DFT results

Task: estimate the r2SCAN result for CdNi3 (#139) (lattice parameters set to Ni3Zn values).
Answer: net moment 0.26 μB/atom

Q: What does LDA give for ordered TiCl1.5Br1.5 (#38) (remark: doubtful: it includes the strain energy of another functional's geometry)?
A: The energy of formation is -1.72 eV/atom.

Q: What does vdW-DF3-opt2 give for CuRu5W2 (#38)?
A: The volume is 13.8 Å³/atom.

Task: estimate the PBEsol result for Ni5MgBaP2 (#123) ([110] axis strained uniaxially by +1%).
Answer: calculated band gap 0.00 eV

Task: estimate the r2SCAN result for SnPtRhSc (#119) ((110)-plane biaxial strain: +4.5%).
Answer: lattice constant a 4.272 Å, lattice constant c 7.938 Å, density 10.61 g/cm³, mean distance to the nearest neighbour 2.916 Å, shortest distance from Sc to its first shell of neighbours 2.916 Å and longest distance from Sc to its first shell of neighbours 3.120 Å

Q: What does HISS+SOC give for PtNiTa6 (#200)?
A: The density of states within about 0.2 eV of the Fermi level is 0.715 states/eV per atom.

Task: estimate the PET-OMat-S (machine-learned potential) result for SnAl2ZnN4 (#1).
Answer: energy of formation -0.67 eV/atom

Task: estimate the r2SCAN result for Y4PSe2S (P2/m).
Answer: reflectance at 589 nm 41.15 %, refractive index at 589 nm 0.970, extinction coefficient at 589 nm 1.647, refractive index at 193 nm 2.172 and extinction coefficient at 193 nm 1.746